Crystal, Symmetry, System, Method, Result
Ca2NiRh3, "R-3m, no. 166", -2% strain applied along the [1-100] axis, r²SCAN, "density of states within about 0.2 eV of the Fermi energy 0.820 states/eV per atom; strain-induced change in total energy 3.273 meV/atom; uniaxial stress (+ tensile, − compressive) -3.111 GPa"
Al5Cu4Pt, "P4/mmm, no. 123", -, r²SCAN, density of states within about 0.2 eV of the Fermi energy 0.228 states/eV per atom
Al3CaFe2, "P4/mmm, no. 123", sheared by +1.12% between the [110] and [001] axes, HSE, density of states within about 0.2 eV of the Fermi energy 0.242 states/eV per atom; spin polarisation near the Fermi level -0.22 %; max. atomic spin moment ms 2.771 Bohr magnetons; strain-induced change in total energy 0.324 meV/atom; τ_shear 0.556 GPa
Cu3Ir4Si2, "P-3m1, no. 164", -, r2SCAN+SOC, density of states within about 0.2 eV of the Fermi energy 0.503 states/eV per atom
IrSnTe4, "C2/m, no. 12", -, r²SCAN, density of states within about 0.2 eV of the Fermi energy 0.441 states/eV per atom
MoN2Ti2V, "Imm2, no. 44", -2% strain applied along the [001] axis, r²SCAN, "density of states within about 0.2 eV of the Fermi energy 0.651 states/eV per atom; strain-induced change in total energy 2.881 meV/atom; uniaxial stress (+ tensile, − compressive) -3.810 GPa"
AgAlScY, "F-43m, no. 216", cell parameters taken from MgYScAl, HISS, density of states within about 0.2 eV of the Fermi energy 0.440 states/eV per atom; Fermi velocity averaged over the Fermi surface 4.619 10⁵ m/s
Li2AuCu3, P4/mmm, on the lattice of Pd2AuCu3, WC, density of states within about 0.2 eV of the Fermi energy 0.315 states/eV per atom